Simulation summary

When a Zn atom (bonded to 4 O; 2.70 Å from the defect) at an O vacancy holding two H (charge +2; as one H on metal and a hydroxyl; the missing O was bonded to 2 In and 1 Ga; nearest metals Ga at 1.8 Å, In at 2.4 Å, Zn at 2.9 Å, In at 3.0 Å and In at 3.7 Å) in amorphous InGaZnO4 quenched at 270 K/ps is calculated with HSE06 on r²SCAN geometries (remark: such values missed their lab check; a learned potential made the glass), the quadrupole coupling C_Q of ⁶⁷Zn is 25.0 MHz.